{"formula": "fluorine at the (21-31) twin interface in hexagonal close-packed ruthenium", "case": "on Ru sites, solute coverage 1.07 atoms/nm²", "xc": "PBEsol + Landauer transport", "remark": "the same calculation in r2SCAN missed its lab check on pure metals' clean boundaries; may not be converged", "excess specific resistance relative to the clean boundary [fΩ m²]": 0.070, "specific resistance [fΩ m²]": 0.837, "average probability of electron reflection [%]": 55.8, "Landauer–Büttiker conductance per unit area [×10¹⁵ S/m²]": 0.6671}
{"formula": "(111)-twinned MnP-type NiSi with Si replaced by Mn at the twin boundary", "case": "with 0.88 solute atoms per square nanometre", "xc": "PBEsol + Landauer transport", "remark": "the same calculation in r2SCAN missed its lab check on pure metals' clean boundaries; the solute hardly binds there; the solute's site lies off the boundary plane; what a magnetic solute adds depends strongly on the functional; may not be converged", "excess specific resistance relative to the clean boundary [fΩ m²]": 0.050, "specific resistance [fΩ m²]": 1.52, "average probability of electron reflection [%]": 48.5, "Landauer–Büttiker conductance per unit area [×10¹⁵ S/m²]": 0.3197}
{"formula": "Sn at the Σ7 (321)[-111] symmetric tilt grain boundary in fcc Ir", "case": "substituting for Ir, 3.62 solute atoms per nm²", "xc": "PBEsol with spin–orbit coupling + Landauer transport", "remark": "the same calculation in r2SCAN missed its lab check on pure metals' clean boundaries; may not be converged", "excess specific resistance relative to the clean boundary [fΩ m²]": 0.158, "specific resistance [fΩ m²]": 0.901, "average probability of electron reflection [%]": 63.3, "Landauer–Büttiker conductance per unit area [×10¹⁵ S/m²]": 0.7018}
{"formula": "Si at the Σ19 (331)[1-10] symmetric tilt grain boundary in fcc Cu", "case": "substituting for Cu, 0.9 solute atoms per nm²", "xc": "PBEsol + Landauer transport", "remark": "the same calculation in r2SCAN missed its lab check on pure metals' clean boundaries; may not be converged", "excess specific resistance relative to the clean boundary [fΩ m²]": 0.002, "specific resistance [fΩ m²]": 0.254, "average probability of electron reflection [%]": 22.7, "Landauer–Büttiker conductance per unit area [×10¹⁵ S/m²]": 0.8945}
{"formula": "Ta replacing Si at the (113) twin boundary of C54-type TiSi2", "case": "1.4 solute atoms per nm², with a the shortest axis and c the longest", "xc": "LAK + Landauer transport", "remark": "the same calculation in r2SCAN missed its lab check on pure metals' clean boundaries; may not be converged", "excess specific resistance relative to the clean boundary [fΩ m²]": 0.050, "specific resistance [fΩ m²]": 1.71, "average probability of electron reflection [%]": 50.9, "Landauer–Büttiker conductance per unit area [×10¹⁵ S/m²]": 0.2970}
{"formula": "Cl at the Σ17 (530)[001] symmetric tilt grain boundary in bcc W", "case": "substituting for W, 1.14 solute atoms per nm²", "xc": "PBEsol with spin–orbit coupling + Landauer transport", "remark": "the same calculation in r2SCAN missed its lab check on pure metals' clean boundaries; may not be converged", "excess specific resistance relative to the clean boundary [fΩ m²]": -0.040, "specific resistance [fΩ m²]": 1.58, "average probability of electron reflection [%]": 55.3, "Landauer–Büttiker conductance per unit area [×10¹⁵ S/m²]": 0.3494}
{"formula": "nickel at the symmetric [-111] tilt boundary Σ13 (431) of bcc molybdenum", "case": "on Mo sites, solute coverage 0.99 atoms/nm²", "xc": "PBEsol + Landauer transport", "remark": "the same calculation in r2SCAN missed its lab check on pure metals' clean boundaries; may not be converged", "excess specific resistance relative to the clean boundary [fΩ m²]": 0.051, "specific resistance [fΩ m²]": 0.822, "average probability of electron reflection [%]": 50.2, "Landauer–Büttiker conductance per unit area [×10¹⁵ S/m²]": 0.6112}
{"formula": "P substituting for Cu at the Σ5 (310)[001] symmetric tilt grain boundary in θ-CuAl2", "case": "with 1.1 solute atoms per square nanometre", "xc": "LAK + Landauer transport", "remark": "the same calculation in r2SCAN missed its lab check on pure metals' clean boundaries; may include another fault beside the boundary; may not be converged", "excess specific resistance relative to the clean boundary [fΩ m²]": 0.127, "specific resistance [fΩ m²]": 0.651, "average probability of electron reflection [%]": 37.2, "Landauer–Büttiker conductance per unit area [×10¹⁵ S/m²]": 0.5713}
{"formula": "Zn at the Σ7(321)[-111] symmetric tilt GB in fcc Rh", "case": "on Rh sites, solute coverage 3.7 atoms/nm²", "xc": "PBEsol + Landauer transport", "remark": "the same calculation in r2SCAN missed its lab check on pure metals' clean boundaries; may not be converged", "excess specific resistance relative to the clean boundary [fΩ m²]": -0.018, "specific resistance [fΩ m²]": 0.489, "average probability of electron reflection [%]": 52.8, "Landauer–Büttiker conductance per unit area [×10¹⁵ S/m²]": 1.081}
{"formula": "Si in the core of the Σ13 (510)[001] STGB in FCC Al", "case": "on Al sites, solute coverage 2.46 atoms/nm²", "xc": "r2SCAN + Landauer transport", "remark": "this method missed its lab check on pure metals' clean boundaries; may not be converged", "excess specific resistance relative to the clean boundary [fΩ m²]": -0.016, "specific resistance [fΩ m²]": 0.282, "average probability of electron reflection [%]": 29.1, "Landauer–Büttiker conductance per unit area [×10¹⁵ S/m²]": 1.033}
{"formula": "Co substituting for Ni at the Σ3 (111)[1-10] symmetric tilt grain boundary in CsCl-type NiAl", "case": "1.76 solute atoms per nm²", "xc": "r2SCAN + Landauer transport", "remark": "this method missed its lab check on pure metals' clean boundaries; what a magnetic solute adds depends strongly on the functional; the functionals differ on the solute's moment; may not be converged", "excess specific resistance relative to the clean boundary [fΩ m²]": 0.070, "specific resistance [fΩ m²]": 0.769, "average probability of electron reflection [%]": 45.4, "Landauer–Büttiker conductance per unit area [×10¹⁵ S/m²]": 0.5900}
{"formula": "substitutional W on Al sites at the Σ5 (310)[001] STGB in L1₂ Al3Sc", "case": "with 1.89 solute atoms per square nanometre", "xc": "LAK + Landauer transport", "remark": "the same calculation in r2SCAN missed its lab check on pure metals' clean boundaries; may not be converged", "excess specific resistance relative to the clean boundary [fΩ m²]": -0.020, "specific resistance [fΩ m²]": 1.78, "average probability of electron reflection [%]": 50.7, "Landauer–Büttiker conductance per unit area [×10¹⁵ S/m²]": 0.2843}